DFT results

CuPt-ordered InGaP2 (R3m) / derived from a search for surface states (r2SCAN+rVV10) (remark: may differ on a face or cut of like energy) / semilocal E$_g$(surface)/E$_g$(bulk) 100 %
barium yttrium cobalt oxide Ba$_2$YCoO$_5$ (P2$_1$/c, #14) / HSE06 / atomic volume 16.6 Å³/atom
Zr2GaN (P63/mmc) / PBEsol / B$_0$ 158 GPa
intermetallic Sc$_2$Mn$_3$Ir(1 1 $\bar{1}$) surface (C2/m, #12) / r2SCAN / work function Φ 3.76 eV